Calculated properties

[LAK on r2SCAN geometries] amorphous 2:1:1 indium-gallium-zinc oxide, In atom (bonded to 5 O; 3.15 Å from the defect) at interstitial H (charge -1; as H on metal; nearest metals Ga at 1.5 Å, In at 2.3 Å, In at 2.9 Å, In at 3.1 Å and In at 3.3 Å) (remark: such values missed their lab check, which had only other elements; a learned potential made the glass; usually not the lowest form at this charge; includes a lasting rearrangement of the glass): C_Q(¹¹⁵In) = -356 MHz
[r2SCAN] In-Ga-O in the amorphous phase (In:Ga at. ratio 3:1), In atom (bonded to 5 O; 3.90 Å from the defect) at an O vacancy (charge +2; the missing O was bonded to 1 In and 2 Ga; nearest metals Ga at 2.1 Å, In at 2.3 Å, Ga at 2.8 Å, In at 3.4 Å and Ga at 3.4 Å) (remark: such values missed their lab check, which had only other elements; a learned potential made the glass; includes a lasting rearrangement of the glass; the sign means little, as η is near 1): C_Q(¹¹⁵In) = -164 MHz, asymmetry parameter of the nuclear quadrupole interaction = 0.90